DFT results

Ni at the Σ3 (111)[1-10] symmetric tilt grain boundary in bcc W, one solute atom per 0.70 nm²; r²SCAN (remark: this method missed its lab check); energy change on moving the solute from a substitutional site in bulk W to the most stable segregation site -2.06 eV
elementary step MoCl* → Mo* + Cl* on Mo(110) in the presence of 6.2 preadsorbed I* per nm², surface cell area 1.12 nm²; RPBE//rev-vdW-DF2 (remark: the barrier may be too high, as the path starts above the reactants' lowest state); forward activation barrier from the adsorbed reactant 0.81 eV; activation energy of the reverse reaction from the separately adsorbed products 0.92 eV; ΔEa,app (covered − clean), with gas-phase reference states 1.45 eV
gas-phase dissociation Ni(MeCp)2⁺ → Ni(MeCp)⁺ + MeCp; ωB97M-V//ωB97X-D3(BJ) (remark: not checked against measurements; a ground state's spin is unsure); dissociation energy at 0 K 3.83 eV
Zr7As4 (space group C2/m), r2SCAN structure, axes b < c < a; r²SCAN + SOC + Boltzmann transport with a constant mean free path (remark: the same calculation in r2SCAN missed its lab check; so anisotropic that a polycrystal's value can lie far from the mean); 295 K Hall concentration (unsigned, from the mean Hall coefficient) 3.33 ×10²² cm⁻³; Hall mobility per nm of mean free path at 295 K 0.647 cm2/V·s
GaSe monolayer, free-standing, with one top-side Se point vacancy and one K atom; HSE06+rVV10 on r²SCAN+rVV10 geometries (remark: the same calculation in r2SCAN+rVV10 missed its lab check); E_ads at the most favorable site, referenced to the isolated atom, positive for binding 2.18 eV; energy at the global minimum site vs. adatom on the pristine sheet -1.15 eV
Cl⁺ fragment ion production via e⁻ + GeCl2(PH3) → GeCl(PH3) + Cl⁺ + 2e⁻ in the gas phase; PBE0-D3(BJ)//ωB97X-D3(BJ) (remark: not checked against measurements); thermochemical threshold Eth(0 K) 16.85 eV
amorphous 3:1:1 indium-gallium-zinc oxide, In atom (neighbours O at 2.10, 2.12, 2.28 and 2.30 Å; nearest metal Ga at 3.22 Å; 2.1 Å from the defect) with the most spin in its sphere at an O vacancy (charge +1; the missing O was bonded to 4 In; nearest metals In at 2.1 Å, In at 2.2 Å, In at 2.6 Å, In at 2.6 Å and In at 3.7 Å); LAK on r²SCAN geometries (remark: a learned potential made the glass; the structure isn't a minimum in HSE06; it may ionize in a larger cell; this form is never the stable one in HSE06); Ns↑ − Ns↓ in the atom's PAW sphere 0.085 electrons; atomic p spin population (PAW sphere) 0.051 electrons; d component of the site-projected spin magnetisation (PAW sphere) 0.007 electrons
Ti2AlN (space group P6_3/mmc), shear displacement of 1/3[11-20] across the (0001) slip plane, cut between adjacent atomic planes with a spacing of 2.24 Å; RPBE on r²SCAN geometries (remark: not checked against measurements); γ_usf, relaxed parallel as well as perpendicular to the slip plane 844 mJ/m²
EI fragmentation Si(CF3)2 + e⁻ → [CF3]⁺ + Si(CF3) + 2e⁻ (gas phase); PBE0-D3(BJ)//ωB97X-D3(BJ) (remark: not checked against measurements); thermochemical threshold Eth(0 K) 11.85 eV
the gas-phase dissociative electron attachment e⁻ + Nb(OH) → Nb⁻ + OH; ωB97M-V//ωB97X-D3(BJ) (remark: not checked against measurements; an atom's spin-orbit lowering may be too small); thermochemical threshold Eth(0 K) 4.00 eV
the gas-phase dissociative ionization e⁻ + HfH2F2 → HfHF2⁺ + H + 2 e⁻; B2GP-PLYP-D3(BJ)//ωB97X-D3(BJ) (remark: not checked against measurements); thermochemical threshold Eth(0 K) 11.05 eV
gas-phase ion-pair formation e⁻ + tBuOH → OtBu⁺ (rearranged) + H⁻ + e⁻, parent molecule: tert-butanol; CCSD(T)//ωB97X-D3(BJ) (remark: not checked against measurements); thermochemical threshold Eth(0 K) 9.73 eV